Calculated properties

According to HSE06@PBE, the (11-20) surface plane of KYS2 [R-3m, #166] (4.1 Å film) has a VBM depth below vacuum of 6.02 eV. According to GGA-PBE, the (11-20) surface plane of SnGe2S3 [P3m1, #156] (5.8 Å film) has a VBM depth below vacuum of 4.43 eV. According to r²SCAN, the (10-10) surface of InGa2P3 [P63mc] (10.2 Å film) has a VBM depth below vacuum of 5.26 eV. According to HSE06@PBE, the (001) surface plane of PtPdSe2S2 [P2_1/c, #14] (8.4 Å film) has a VBM depth below vacuum of 5.25 eV.